Relaxed structures from a DFT study of the reaction CH2* → CH* + H* (decomposition of an adsorbed fragment; the group's H moves to a surface Ge atom that is bonded to its site) bridging neighbouring atoms of two dimers in one row (Si and Si) on otherwise clean Si0.5Ge0.5(001)-2×1, strained to the lattice of Si (−2.0%)

They can include metastable forms and reference structures, such as a clean host or a free molecule. Learned potentials proposed many of the starting structures, and made any amorphous part.

A slab (CGe56H34Si56), relaxed in r2SCAN+rVV10 with the first 64 atoms held:
147
Lattice="15.3748 0 0 0 15.3748 0 0 0 25" pbc="T T F"
H 1.922 0.803 6.033
H 5.766 0.766 6
H 9.609 0.803 6.033
H 13.453 0.766 6
H 1.922 3.04 6.033
H 9.609 3.04 6.033
H 5.766 3.078 6
H 13.453 3.078 6
H 1.922 4.647 6.033
H 5.766 4.647 6.033
H 9.609 4.61 6
H 13.453 4.61 6
H 1.922 6.884 6.033
H 5.766 6.884 6.033
H 9.609 6.921 6
H 13.453 6.921 6
H 1.922 8.453 6
H 5.766 8.453 6
H 9.609 8.453 6
H 13.453 8.491 6.033
H 13.453 10.728 6.033
H 1.922 10.765 6
H 5.766 10.765 6
H 9.609 10.765 6
H 1.922 12.335 6.033
H 5.766 12.335 6.033
H 9.609 12.297 6
H 13.453 12.335 6.033
H 1.922 14.571 6.033
H 5.766 14.571 6.033
H 9.609 14.609 6
H 13.453 14.571 6.033
Si 1.922 1.922 7.018
Ge 5.766 1.922 7.018
Si 9.609 1.922 7.018
Ge 13.453 1.922 7.018
Si 1.922 5.766 7.018
Si 5.766 5.766 7.018
Ge 9.609 5.766 7.018
Ge 13.453 5.766 7.018
Ge 1.922 9.609 7.018
Ge 5.766 9.609 7.018
Ge 9.609 9.609 7.018
Si 13.453 9.609 7.018
Si 1.922 13.453 7.018
Si 5.766 13.453 7.018
Ge 9.609 13.453 7.018
Si 13.453 13.453 7.018
Si 0 1.922 8.424
Ge 3.844 1.922 8.424
Si 7.687 1.922 8.424
Ge 11.531 1.922 8.424
Ge 0 5.766 8.424
Si 3.844 5.766 8.424
Ge 7.687 5.766 8.424
Ge 11.531 5.766 8.424
Ge 0 9.609 8.424
Si 3.844 9.609 8.424
Si 7.687 9.609 8.424
Si 11.531 9.609 8.424
Ge 0 13.453 8.424
Ge 3.844 13.453 8.424
Si 7.687 13.453 8.424
Si 11.531 13.453 8.424
Si 11.562 11.548 9.746
Si 15.331 0.024 9.818
Ge 15.278 3.816 9.85
Si 3.867 3.876 9.81
Si 0.022 7.689 9.818
Ge 3.868 7.681 9.8
Ge 7.702 7.708 9.832
Ge 11.622 7.699 9.819
Ge 3.829 11.51 9.828
Si 7.654 11.535 9.756
Si 15.351 11.534 9.811
Si 7.703 15.37 9.799
Ge 7.638 3.822 9.859
Si 11.534 3.853 9.86
Ge 11.548 15.331 9.893
Ge 3.88 15.37 9.881
Si 9.611 11.588 10.991
Si 1.883 0.034 11.124
Ge 1.921 3.816 11.144
Si 1.929 7.72 11.13
Si 9.679 7.657 11.102
Si 1.869 11.515 11.14
Si 9.563 15.316 11.222
Ge 9.595 3.845 11.251
Si 13.376 3.824 11.328
Ge 5.772 7.667 11.311
Ge 13.545 7.701 11.321
Ge 13.445 11.544 11.253
Ge 5.774 11.559 11.274
Ge 5.852 15.364 11.343
Si 13.487 15.354 11.329
Ge 5.718 3.873 11.373
Si 9.718 9.649 12.204
Si 1.929 1.889 12.512
Ge 1.914 5.799 12.521
Si 1.912 9.616 12.478
Si 9.563 13.346 12.532
Ge 1.898 13.475 12.488
Si 9.594 1.862 12.56
Si 13.424 1.904 12.709
Ge 9.559 5.863 12.654
Ge 5.713 9.621 12.735
Si 13.501 9.643 12.734
Ge 5.735 1.918 12.849
Ge 13.474 5.747 12.812
Si 13.454 13.437 12.752
Ge 5.83 5.818 12.912
Ge 5.809 13.422 12.866
Si 7.916 9.616 13.581
Ge 11.402 9.712 13.871
Ge 0.049 2.035 14.028
Si 0.106 9.701 14.01
Ge 11.413 13.262 14.034
Si 3.678 1.787 14.08
Ge 11.454 1.802 14.088
Si 0.109 5.636 14.129
Si 3.687 9.513 14.05
Si 0.045 13.267 14.053
Si 3.728 13.62 14.084
Ge 7.799 2.009 14.192
Ge 3.749 5.957 14.179
Ge 11.473 6.042 14.206
Si 7.836 13.197 14.196
Ge 7.812 5.987 14.408
Si 0.963 7.687 14.809
Ge 2.818 11.573 14.845
Ge 2.818 3.85 14.918
Si 10.544 3.917 14.888
Ge 0.907 15.309 14.906
Si 8.752 15.275 14.898
Si 8.548 11.06 15.307
Si 8.527 8.253 15.374
Si 0.525 11.48 15.535
Si 0.519 3.831 15.608
Si 3.16 7.803 15.617
Ge 3.285 0.007 15.722
Ge 11.015 15.231 15.724
Ge 8.338 3.897 15.827
Ge 10.956 8.035 15.838
Ge 10.958 11.378 15.798
H 6.725 9.69 16.486
C 7.82 9.695 16.514
H 8.153 9.719 17.554

A slab (CGe56H34Si56), relaxed in r2SCAN+rVV10 with the first 64 atoms held:
147
Lattice="15.3748 0 0 0 15.3748 0 0 0 25" pbc="T T F"
H 1.922 0.803 6.033
H 5.766 0.766 6
H 9.609 0.803 6.033
H 13.453 0.766 6
H 1.922 3.04 6.033
H 9.609 3.04 6.033
H 5.766 3.078 6
H 13.453 3.078 6
H 1.922 4.647 6.033
H 5.766 4.647 6.033
H 9.609 4.61 6
H 13.453 4.61 6
H 1.922 6.884 6.033
H 5.766 6.884 6.033
H 9.609 6.921 6
H 13.453 6.921 6
H 1.922 8.453 6
H 5.766 8.453 6
H 9.609 8.453 6
H 13.453 8.491 6.033
H 13.453 10.728 6.033
H 1.922 10.765 6
H 5.766 10.765 6
H 9.609 10.765 6
H 1.922 12.335 6.033
H 5.766 12.335 6.033
H 9.609 12.297 6
H 13.453 12.335 6.033
H 1.922 14.571 6.033
H 5.766 14.571 6.033
H 9.609 14.609 6
H 13.453 14.571 6.033
Si 1.922 1.922 7.018
Ge 5.766 1.922 7.018
Si 9.609 1.922 7.018
Ge 13.453 1.922 7.018
Si 1.922 5.766 7.018
Si 5.766 5.766 7.018
Ge 9.609 5.766 7.018
Ge 13.453 5.766 7.018
Ge 1.922 9.609 7.018
Ge 5.766 9.609 7.018
Ge 9.609 9.609 7.018
Si 13.453 9.609 7.018
Si 1.922 13.453 7.018
Si 5.766 13.453 7.018
Ge 9.609 13.453 7.018
Si 13.453 13.453 7.018
Si 0 1.922 8.424
Ge 3.844 1.922 8.424
Si 7.687 1.922 8.424
Ge 11.531 1.922 8.424
Ge 0 5.766 8.424
Si 3.844 5.766 8.424
Ge 7.687 5.766 8.424
Ge 11.531 5.766 8.424
Ge 0 9.609 8.424
Si 3.844 9.609 8.424
Si 7.687 9.609 8.424
Si 11.531 9.609 8.424
Ge 0 13.453 8.424
Ge 3.844 13.453 8.424
Si 7.687 13.453 8.424
Si 11.531 13.453 8.424
Si 15.318 0.026 9.806
Ge 7.654 3.821 9.844
Ge 15.309 3.819 9.849
Si 3.893 3.874 9.8
Ge 3.831 7.679 9.804
Ge 11.591 7.695 9.822
Si 15.369 7.686 9.815
Ge 3.872 11.513 9.821
Si 7.703 11.531 9.766
Si 11.588 11.55 9.753
Si 15.372 11.536 9.818
Si 7.659 15.371 9.799
Si 11.553 3.86 9.859
Ge 7.685 7.701 9.856
Ge 11.513 15.334 9.882
Ge 3.837 15.367 9.881
Si 9.66 11.562 11.031
Si 1.843 0.025 11.146
Ge 1.963 3.813 11.14
Si 1.885 7.716 11.141
Si 9.665 7.658 11.144
Si 1.913 11.51 11.12
Ge 9.606 3.858 11.237
Si 9.518 15.305 11.208
Si 13.461 0.002 11.282
Si 13.408 3.851 11.318
Ge 5.728 7.672 11.313
Ge 13.513 7.723 11.307
Ge 5.822 11.551 11.267
Ge 13.472 11.552 11.273
Ge 5.791 15.347 11.343
Ge 5.745 3.866 11.353
Si 9.799 9.631 12.271
Si 1.903 1.894 12.518
Si 9.523 1.868 12.523
Ge 1.905 5.785 12.532
Si 1.937 9.626 12.468
Ge 1.893 13.446 12.496
Si 9.502 13.355 12.534
Si 13.452 1.918 12.657
Ge 9.539 5.823 12.719
Ge 5.737 9.621 12.722
Si 13.514 9.645 12.731
Si 13.495 13.492 12.707
Ge 5.691 1.912 12.816
Ge 13.47 5.775 12.794
Ge 5.78 5.804 12.88
Ge 5.808 13.413 12.864
Si 7.941 9.642 13.575
Ge 0.03 1.879 14.04
Ge 11.47 1.963 14.001
Ge 11.482 9.531 13.972
Si 0.125 9.56 13.985
Si 3.711 9.698 14.037
Ge 11.447 13.416 13.964
Ge 7.743 1.827 14.137
Si 3.661 1.992 14.077
Si 0.085 5.941 14.123
Si 3.732 13.268 14.078
Si 0.039 13.583 14.083
Ge 3.742 5.634 14.21
Ge 11.508 6.049 14.249
Si 7.812 13.334 14.236
Ge 7.708 6.109 14.41
Si 0.934 3.914 14.842
Si 2.803 7.7 14.815
Si 0.956 11.577 14.779
Si 10.63 3.983 14.855
Ge 2.846 15.301 14.883
Ge 10.402 15.369 14.905
Si 8.398 11.182 15.236
Ge 10.824 11.47 15.256
Ge 8.313 3.894 15.37
Si 8.532 8.3 15.362
Si 0.578 7.793 15.522
Si 8.146 15.283 15.602
Ge 0.469 0.012 15.694
Ge 3.189 3.743 15.745
Ge 3.227 11.482 15.662
Ge 10.995 7.924 15.799
C 7.987 9.765 16.427
H 11.422 11.478 16.671
H 7.643 9.804 17.459

A slab (CGe56H34Si56), relaxed in r2SCAN+rVV10 with the first 64 atoms held:
147
Lattice="15.3748 0 0 0 15.3748 0 0 0 25" pbc="T T F"
H 1.922 0.803 6.033
H 5.766 0.766 6
H 9.609 0.803 6.033
H 13.453 0.766 6
H 1.922 3.04 6.033
H 9.609 3.04 6.033
H 5.766 3.078 6
H 13.453 3.078 6
H 1.922 4.647 6.033
H 5.766 4.647 6.033
H 9.609 4.61 6
H 13.453 4.61 6
H 1.922 6.884 6.033
H 5.766 6.884 6.033
H 9.609 6.921 6
H 13.453 6.921 6
H 1.922 8.453 6
H 5.766 8.453 6
H 9.609 8.453 6
H 13.453 8.491 6.033
H 13.453 10.728 6.033
H 1.922 10.765 6
H 5.766 10.765 6
H 9.609 10.765 6
H 1.922 12.335 6.033
H 5.766 12.335 6.033
H 9.609 12.297 6
H 13.453 12.335 6.033
H 1.922 14.571 6.033
H 5.766 14.571 6.033
H 9.609 14.609 6
H 13.453 14.571 6.033
Si 1.922 1.922 7.018
Ge 5.766 1.922 7.018
Si 9.609 1.922 7.018
Ge 13.453 1.922 7.018
Si 1.922 5.766 7.018
Si 5.766 5.766 7.018
Ge 9.609 5.766 7.018
Ge 13.453 5.766 7.018
Ge 1.922 9.609 7.018
Ge 5.766 9.609 7.018
Ge 9.609 9.609 7.018
Si 13.453 9.609 7.018
Si 1.922 13.453 7.018
Si 5.766 13.453 7.018
Ge 9.609 13.453 7.018
Si 13.453 13.453 7.018
Si 0 1.922 8.424
Ge 3.844 1.922 8.424
Si 7.687 1.922 8.424
Ge 11.531 1.922 8.424
Ge 0 5.766 8.424
Si 3.844 5.766 8.424
Ge 7.687 5.766 8.424
Ge 11.531 5.766 8.424
Ge 0 9.609 8.424
Si 3.844 9.609 8.424
Si 7.687 9.609 8.424
Si 11.531 9.609 8.424
Ge 0 13.453 8.424
Ge 3.844 13.453 8.424
Si 7.687 13.453 8.424
Si 11.531 13.453 8.424
Si 11.591 11.547 9.748
Si 15.309 0.026 9.822
Si 3.904 3.874 9.803
Ge 3.818 7.682 9.808
Ge 7.652 7.71 9.826
Ge 11.575 7.698 9.818
Si 15.357 7.686 9.819
Si 0.006 11.532 9.809
Ge 3.869 11.511 9.823
Si 7.69 11.534 9.752
Si 7.672 15.369 9.808
Ge 7.684 3.82 9.852
Ge 15.317 3.821 9.854
Si 11.572 3.856 9.863
Ge 11.516 15.331 9.889
Ge 3.844 15.366 9.89
Si 9.646 11.587 10.996
Ge 1.975 3.813 11.143
Si 1.872 7.714 11.146
Si 9.619 7.669 11.089
Si 1.912 11.51 11.123
Si 1.846 0.026 11.15
Si 9.531 15.304 11.227
Si 13.445 -0.001 11.316
Ge 5.769 3.859 11.35
Ge 9.643 3.857 11.256
Si 13.422 3.854 11.334
Ge 5.722 7.668 11.313
Ge 13.493 7.707 11.313
Ge 13.483 11.549 11.257
Ge 5.821 11.552 11.267
Ge 5.808 15.339 11.358
Si 9.725 9.646 12.209
Si 1.919 1.895 12.524
Ge 1.914 5.784 12.538
Si 1.916 9.626 12.474
Si 9.523 13.335 12.542
Ge 1.898 13.446 12.499
Si 9.581 1.857 12.552
Ge 9.611 5.882 12.645
Si 13.434 1.928 12.696
Ge 5.721 9.622 12.735
Si 13.5 9.643 12.734
Si 13.478 13.458 12.728
Ge 5.721 1.916 12.833
Ge 13.447 5.776 12.838
Ge 5.807 5.798 12.878
Ge 5.831 13.395 12.892
Si 7.926 9.658 13.586
Ge 11.409 9.679 13.883
Ge 0.039 1.876 14.042
Si 0.107 9.551 14.004
Si 3.692 9.7 14.04
Ge 11.443 13.181 13.987
Si 3.68 1.992 14.088
Ge 11.464 2.093 14.066
Si 0.09 5.93 14.128
Si 3.738 13.263 14.084
Si 0.04 13.569 14.079
Ge 7.782 1.764 14.155
Ge 3.763 5.633 14.212
Ge 11.435 6.023 14.238
Si 7.849 13.223 14.256
Ge 7.785 6.084 14.356
Si 0.947 3.905 14.849
Si 2.804 7.693 14.815
Si 0.949 11.566 14.789
Ge 2.851 15.301 14.888
Ge 10.529 15.314 14.873
Ge 8.757 3.892 15.007
Si 8.53 11.115 15.319
Si 8.586 8.317 15.38
Si 0.583 7.778 15.531
Si 11.042 3.938 15.63
Si 8.282 15.214 15.585
Ge 0.469 0.003 15.69
Ge 3.22 11.481 15.671
Ge 3.204 3.746 15.751
Ge 10.958 11.367 15.786
Ge 11.002 8.01 15.852
H 6.748 9.71 16.5
C 7.843 9.723 16.526
H 8.178 9.753 17.564

A slab (CGe56H36Si56), relaxed in r2SCAN+rVV10 with the first 64 atoms held:
149
Lattice="15.3748 0 0 0 15.3748 0 0 0 25" pbc="T T F"
H 1.922 0.803 6.033
H 5.766 0.766 6
H 9.609 0.803 6.033
H 13.453 0.766 6
H 1.922 3.04 6.033
H 9.609 3.04 6.033
H 5.766 3.078 6
H 13.453 3.078 6
H 1.922 4.647 6.033
H 5.766 4.647 6.033
H 9.609 4.61 6
H 13.453 4.61 6
H 1.922 6.884 6.033
H 5.766 6.884 6.033
H 9.609 6.921 6
H 13.453 6.921 6
H 1.922 8.453 6
H 5.766 8.453 6
H 9.609 8.453 6
H 13.453 8.491 6.033
H 13.453 10.728 6.033
H 1.922 10.765 6
H 5.766 10.765 6
H 9.609 10.765 6
H 1.922 12.335 6.033
H 5.766 12.335 6.033
H 9.609 12.297 6
H 13.453 12.335 6.033
H 1.922 14.571 6.033
H 5.766 14.571 6.033
H 9.609 14.609 6
H 13.453 14.571 6.033
Si 1.922 1.922 7.018
Ge 5.766 1.922 7.018
Si 9.609 1.922 7.018
Ge 13.453 1.922 7.018
Si 1.922 5.766 7.018
Si 5.766 5.766 7.018
Ge 9.609 5.766 7.018
Ge 13.453 5.766 7.018
Ge 1.922 9.609 7.018
Ge 5.766 9.609 7.018
Ge 9.609 9.609 7.018
Si 13.453 9.609 7.018
Si 1.922 13.453 7.018
Si 5.766 13.453 7.018
Ge 9.609 13.453 7.018
Si 13.453 13.453 7.018
Si 0 1.922 8.424
Ge 3.844 1.922 8.424
Si 7.687 1.922 8.424
Ge 11.531 1.922 8.424
Ge 0 5.766 8.424
Si 3.844 5.766 8.424
Ge 7.687 5.766 8.424
Ge 11.531 5.766 8.424
Ge 0 9.609 8.424
Si 3.844 9.609 8.424
Si 7.687 9.609 8.424
Si 11.531 9.609 8.424
Ge 0 13.453 8.424
Ge 3.844 13.453 8.424
Si 7.687 13.453 8.424
Si 11.531 13.453 8.424
Si 15.31 0.028 9.816
Ge 7.67 3.819 9.846
Si 3.898 3.874 9.802
Ge 3.822 7.678 9.804
Ge 7.662 7.71 9.835
Ge 11.572 7.696 9.819
Si 15.358 7.68 9.817
Si 0.007 11.537 9.809
Ge 3.874 11.514 9.821
Si 7.701 11.532 9.762
Si 11.588 11.55 9.75
Si 7.666 15.371 9.805
Ge 15.311 3.817 9.852
Si 11.566 3.858 9.86
Ge 11.515 15.333 9.884
Ge 3.841 15.367 9.887
Si 9.656 11.583 11.025
Si 1.843 0.028 11.147
Ge 1.968 3.812 11.142
Si 1.877 7.711 11.142
Si 9.626 7.666 11.115
Si 1.916 11.513 11.12
Ge 9.625 3.845 11.239
Si 9.527 15.319 11.218
Si 13.451 0.011 11.305
Si 13.419 3.838 11.33
Ge 5.759 3.854 11.349
Ge 5.722 7.665 11.309
Ge 13.495 7.689 11.308
Ge 5.823 11.563 11.267
Ge 13.484 11.559 11.256
Ge 5.799 15.348 11.352
Si 9.774 9.64 12.244
Si 1.91 1.895 12.524
Si 9.569 1.868 12.549
Ge 1.902 5.783 12.537
Si 1.94 9.625 12.462
Ge 1.897 13.448 12.498
Si 9.507 13.364 12.54
Ge 9.565 5.85 12.648
Si 13.417 1.922 12.704
Ge 5.722 9.623 12.706
Si 13.565 9.636 12.683
Si 13.493 13.481 12.709
Ge 5.714 1.914 12.831
Ge 13.447 5.751 12.823
Ge 5.784 5.79 12.871
Ge 5.822 13.415 12.879
Si 7.927 9.661 13.56
Ge 11.525 9.608 13.873
Ge 0.029 1.88 14.04
Si 0.139 9.553 13.987
Si 3.707 9.698 14.033
Ge 11.448 13.403 13.968
Si 3.673 1.991 14.083
Ge 11.442 2.063 14.082
Si 0.081 5.926 14.129
Si 3.736 13.272 14.08
Si 0.038 13.582 14.082
Ge 7.775 1.789 14.153
Ge 3.749 5.628 14.212
Ge 11.41 5.727 14.213
Si 7.83 13.347 14.255
Ge 7.726 6.039 14.393
Si 2.809 7.694 14.812
Si 0.956 11.578 14.775
Ge 10.492 0.012 14.929
Si 0.944 3.904 14.852
Ge 2.842 15.304 14.888
Ge 8.717 3.883 15.051
Si 8.422 11.175 15.237
Ge 10.859 7.812 15.339
Si 8.467 8.265 15.311
Ge 10.833 11.45 15.256
Si 0.585 7.782 15.521
Si 8.227 15.268 15.639
Ge 0.463 0.013 15.693
Si 11.021 3.841 15.672
Ge 3.224 11.482 15.659
Ge 3.202 3.74 15.753
C 7.927 9.735 16.507
H 6.835 9.729 16.607
H 11.456 8.016 16.742
H 11.467 11.416 16.654
H 8.364 9.764 17.507

A slab (CGe56H34Si56), relaxed in r2SCAN+rVV10 with the first 64 atoms held:
147
Lattice="15.3748 0 0 0 15.3748 0 0 0 25" pbc="T T F"
H 1.922 0.803 6.033
H 5.766 0.766 6
H 9.609 0.803 6.033
H 13.453 0.766 6
H 1.922 3.04 6.033
H 9.609 3.04 6.033
H 5.766 3.078 6
H 13.453 3.078 6
H 1.922 4.647 6.033
H 5.766 4.647 6.033
H 9.609 4.61 6
H 13.453 4.61 6
H 1.922 6.884 6.033
H 5.766 6.884 6.033
H 9.609 6.921 6
H 13.453 6.921 6
H 1.922 8.453 6
H 5.766 8.453 6
H 9.609 8.453 6
H 13.453 8.491 6.033
H 13.453 10.728 6.033
H 1.922 10.765 6
H 5.766 10.765 6
H 9.609 10.765 6
H 1.922 12.335 6.033
H 5.766 12.335 6.033
H 9.609 12.297 6
H 13.453 12.335 6.033
H 1.922 14.571 6.033
H 5.766 14.571 6.033
H 9.609 14.609 6
H 13.453 14.571 6.033
Si 1.922 1.922 7.018
Ge 5.766 1.922 7.018
Si 9.609 1.922 7.018
Ge 13.453 1.922 7.018
Si 1.922 5.766 7.018
Si 5.766 5.766 7.018
Ge 9.609 5.766 7.018
Ge 13.453 5.766 7.018
Ge 1.922 9.609 7.018
Ge 5.766 9.609 7.018
Ge 9.609 9.609 7.018
Si 13.453 9.609 7.018
Si 1.922 13.453 7.018
Si 5.766 13.453 7.018
Ge 9.609 13.453 7.018
Si 13.453 13.453 7.018
Si 0 1.922 8.424
Ge 3.844 1.922 8.424
Si 7.687 1.922 8.424
Ge 11.531 1.922 8.424
Ge 0 5.766 8.424
Si 3.844 5.766 8.424
Ge 7.687 5.766 8.424
Ge 11.531 5.766 8.424
Ge 0 9.609 8.424
Si 3.844 9.609 8.424
Si 7.687 9.609 8.424
Si 11.531 9.609 8.424
Ge 0 13.453 8.424
Ge 3.844 13.453 8.424
Si 7.687 13.453 8.424
Si 11.531 13.453 8.424
Si 15.312 0.028 9.814
Ge 7.669 3.822 9.847
Ge 15.315 3.816 9.85
Si 3.899 3.873 9.801
Ge 3.819 7.677 9.802
Ge 7.663 7.711 9.84
Ge 11.57 7.697 9.822
Si 15.357 7.68 9.816
Si 0.005 11.536 9.809
Ge 3.872 11.515 9.819
Si 7.703 11.533 9.766
Si 11.587 11.55 9.753
Si 7.666 15.37 9.804
Si 11.567 3.859 9.86
Ge 11.515 15.333 9.885
Ge 3.842 15.368 9.885
Si 9.659 11.591 11.034
Si 1.844 0.028 11.146
Ge 1.969 3.81 11.142
Si 1.875 7.71 11.14
Si 9.629 7.674 11.128
Si 1.914 11.512 11.118
Ge 9.627 3.85 11.239
Si 9.526 15.318 11.217
Si 13.454 0.01 11.3
Si 13.422 3.831 11.325
Ge 5.757 3.853 11.35
Ge 5.716 7.659 11.307
Ge 13.494 7.688 11.308
Ge 5.82 11.566 11.265
Ge 13.483 11.556 11.256
Ge 5.799 15.348 11.35
Si 9.758 9.652 12.259
Si 1.912 1.893 12.524
Si 9.568 1.87 12.541
Ge 1.902 5.783 12.534
Si 1.933 9.625 12.461
Ge 1.899 13.447 12.495
Si 9.504 13.366 12.556
Si 13.42 1.917 12.7
Ge 9.552 5.863 12.666
Ge 5.702 9.62 12.694
Si 13.557 9.634 12.684
Si 13.5 13.481 12.703
Ge 5.714 1.913 12.83
Ge 13.455 5.744 12.815
Ge 5.782 5.787 12.873
Ge 5.822 13.416 12.88
Si 7.895 9.666 13.556
Ge 11.53 9.582 13.892
Ge 0.03 1.874 14.04
Si 0.132 9.549 13.986
Si 3.699 9.697 14.032
Ge 11.466 13.392 13.971
Ge 7.777 1.788 14.148
Si 3.675 1.991 14.085
Ge 11.442 2.043 14.067
Si 0.083 5.921 14.127
Si 3.736 13.272 14.077
Si 0.043 13.578 14.079
Ge 3.746 5.628 14.212
Ge 11.429 5.698 14.213
Si 7.824 13.348 14.264
Ge 7.712 6.05 14.412
Si 2.802 7.693 14.81
Si 0.954 11.573 14.776
Si 0.944 3.899 14.851
Ge 2.845 15.304 14.888
Ge 10.497 15.369 14.92
Ge 8.713 3.887 15.041
Si 8.397 11.173 15.233
Si 8.46 8.275 15.306
Ge 10.827 11.444 15.263
Ge 10.86 7.783 15.359
Si 0.577 7.779 15.521
Si 8.233 15.271 15.643
Ge 0.465 0.008 15.693
Si 11.017 3.815 15.655
Ge 3.225 11.483 15.657
Ge 3.2 3.741 15.752
C 7.925 9.736 16.511
H 6.834 9.723 16.627
H 8.378 9.769 17.503

A slab (CGe56H36Si56), relaxed in r2SCAN+rVV10 with the first 64 atoms held:
149
Lattice="15.3748 0 0 0 15.3748 0 0 0 25" pbc="T T F"
H 1.922 0.803 6.033
H 5.766 0.766 6
H 9.609 0.803 6.033
H 13.453 0.766 6
H 1.922 3.04 6.033
H 9.609 3.04 6.033
H 5.766 3.078 6
H 13.453 3.078 6
H 1.922 4.647 6.033
H 5.766 4.647 6.033
H 9.609 4.61 6
H 13.453 4.61 6
H 1.922 6.884 6.033
H 5.766 6.884 6.033
H 9.609 6.921 6
H 13.453 6.921 6
H 1.922 8.453 6
H 5.766 8.453 6
H 9.609 8.453 6
H 13.453 8.491 6.033
H 13.453 10.728 6.033
H 1.922 10.765 6
H 5.766 10.765 6
H 9.609 10.765 6
H 1.922 12.335 6.033
H 5.766 12.335 6.033
H 9.609 12.297 6
H 13.453 12.335 6.033
H 1.922 14.571 6.033
H 5.766 14.571 6.033
H 9.609 14.609 6
H 13.453 14.571 6.033
Si 1.922 1.922 7.018
Ge 5.766 1.922 7.018
Si 9.609 1.922 7.018
Ge 13.453 1.922 7.018
Si 1.922 5.766 7.018
Si 5.766 5.766 7.018
Ge 9.609 5.766 7.018
Ge 13.453 5.766 7.018
Ge 1.922 9.609 7.018
Ge 5.766 9.609 7.018
Ge 9.609 9.609 7.018
Si 13.453 9.609 7.018
Si 1.922 13.453 7.018
Si 5.766 13.453 7.018
Ge 9.609 13.453 7.018
Si 13.453 13.453 7.018
Si 0 1.922 8.424
Ge 3.844 1.922 8.424
Si 7.687 1.922 8.424
Ge 11.531 1.922 8.424
Ge 0 5.766 8.424
Si 3.844 5.766 8.424
Ge 7.687 5.766 8.424
Ge 11.531 5.766 8.424
Ge 0 9.609 8.424
Si 3.844 9.609 8.424
Si 7.687 9.609 8.424
Si 11.531 9.609 8.424
Ge 0 13.453 8.424
Ge 3.844 13.453 8.424
Si 7.687 13.453 8.424
Si 11.531 13.453 8.424
Si 15.309 0.027 9.815
Ge 7.654 3.82 9.844
Si 3.896 3.873 9.801
Ge 3.839 7.676 9.806
Ge 7.681 7.706 9.845
Ge 11.588 7.699 9.812
Si 15.372 7.682 9.815
Si 0.002 11.538 9.813
Ge 3.87 11.514 9.819
Si 7.699 11.533 9.762
Si 11.585 11.55 9.752
Si 7.662 15.37 9.804
Ge 15.313 3.817 9.852
Si 11.552 3.859 9.855
Ge 11.508 15.332 9.886
Ge 3.845 15.369 9.89
Si 9.654 11.583 11.028
Si 1.842 0.028 11.145
Ge 1.967 3.812 11.145
Si 1.89 7.713 11.138
Si 9.661 7.663 11.121
Si 1.913 11.514 11.12
Ge 9.61 3.847 11.232
Si 9.519 15.318 11.22
Si 13.447 0.003 11.301
Si 13.406 3.835 11.315
Ge 5.736 7.648 11.321
Ge 13.507 7.704 11.299
Ge 5.818 11.561 11.263
Ge 13.477 11.562 11.263
Ge 5.744 3.853 11.356
Ge 5.802 15.358 11.361
Si 9.774 9.641 12.246
Si 1.903 1.893 12.524
Si 9.503 1.875 12.538
Ge 1.908 5.789 12.535
Si 1.941 9.625 12.46
Ge 1.891 13.449 12.498
Si 9.495 13.362 12.548
Ge 9.524 5.847 12.65
Si 13.424 1.922 12.684
Ge 5.722 9.619 12.695
Si 13.563 9.64 12.692
Si 13.482 13.484 12.722
Ge 13.476 5.753 12.791
Ge 5.729 1.919 12.85
Ge 5.805 5.777 12.895
Ge 5.814 13.412 12.874
Si 7.921 9.631 13.556
Ge 11.519 9.625 13.879
Ge 0.022 1.875 14.042
Ge 11.432 1.961 14.039
Si 0.142 9.554 13.987
Si 3.71 9.691 14.028
Ge 11.432 13.406 13.99
Si 3.671 1.987 14.078
Si 0.089 5.932 14.127
Si 3.732 13.27 14.079
Si 0.036 13.581 14.086
Ge 7.782 1.918 14.197
Ge 3.754 5.621 14.214
Ge 11.461 5.831 14.191
Si 7.813 13.326 14.263
Ge 7.767 5.895 14.414
Si 0.938 3.902 14.847
Si 2.812 7.687 14.809
Si 0.961 11.578 14.778
Ge 2.843 15.302 14.889
Ge 10.382 15.355 14.937
Si 10.402 3.884 14.953
Si 8.395 11.141 15.24
Ge 10.791 7.855 15.34
Si 8.382 8.193 15.297
Ge 10.807 11.451 15.273
Si 0.586 7.785 15.525
Si 8.13 15.295 15.61
Ge 0.461 0.009 15.696
Ge 3.189 3.734 15.747
Ge 3.23 11.477 15.656
Ge 8.184 3.821 15.837
C 7.886 9.695 16.495
H 6.794 9.705 16.598
H 11.427 7.99 16.733
H 11.442 11.409 16.671
H 8.32 9.713 17.496
